- TaPt (Pmma), (001)-oriented surface, 19.9 Å thick film: EAM (force field) surface energy 2.29 J/m2
- MgY2Au (P4/mmm), (110) surface, 10.4 Å film: r²SCAN+D3(BJ)-ATM surface energy 1.19 J/m2